First-principles data

MoPtNi (Imm2) by PET-OMat-S (machine-learned potential) -> lowest Γ-point phonon frequency excluding acoustic modes (imaginary reported as negative) 130.0 1/cm
ordered Ga0.4Al0.6P (R3m) by r2SCAN -> m_e* 0.35 m₀